DFT results

Q: What does r2SCAN+rVV10 on rescaled r2SCAN geometries give for H migration by the interstitial mechanism in Ta (P42/mnm) (remark: the same calculation in r2SCAN missed its lab check on activation energies)?
A: The activation energy for migration along [001] neglecting zero-point energy is 0.50 eV and the activation energy for migration parallel to [001] including r2SCAN zero-point energy is 0.48 eV.